Formula; System; Functional; Remark; Result
low-density non-crystalline InGaZnO4 (mass density 5.24 g/cm³); Zn atom (bonded to 5 O at 1.91 to 2.42 Å), defect-free, quenched sample 2; HSE06 on r²SCAN geometries; "such values missed their lab check; a learned potential made the glass"; QCC C_Q for Zn-67 -32.4 MHz
the gas-phase dissociative ionization e⁻ + Ta(OEt)3 → Ta(OEt)2⁺ + OEt + 2 e⁻; -; ωB97M-V//ωB97X-D3(BJ); "not checked against measurements; a ground state's spin is unsure; spin-contaminated; a structure keeps a stray imaginary mode"; thermochemical reaction threshold ΔE(0 K) 11.24 eV